DFT results

At the vdW-DF level, Mn2N (space group No. 194) (+3.6% isotropic strain within the (0001) plane) shows a lowest optical phonon frequency at Γ (imaginary shown as negative) of 154.3 1/cm.
At the PBEsol+SOC level, Ta2SiGe (space group No. 38) shows an electronic density of states near the Fermi level (within about 0.2 eV) of 0.642 states/eV per atom.